adsorbate-free Pt(111), F atom (bonded to Pt of the surface; one of 2 alike) of reacted XeF2 (split into Xe (on Pt) and 2 × F (on Pt)), coverage 0.94 per nm² by RPBE ΔSCF on r²SCAN+rVV10 geometries (remark: its lab check passed, but had no case like this; other products may be lower) → binding energy of the F 1s photoemission line (zero at the Fermi level, calibrated using one measured line) 681.50 eV
bare monoclinic HfO2(-111), F atom (bonded to C; one of 3 alike) of intact adsorbed CF3COOH, coverage 0.76 per nm² by HSE06 ΔSCF on r²SCAN+rVV10 geometries (remark: its lab check passed, but had no case like this; at best metastable, as a reacted form is lower; a bond of the surface opens) → F 1s binding energy (referenced to the vacuum level of the adsorbate-free surface, calibrated to one measured line) 692.89 eV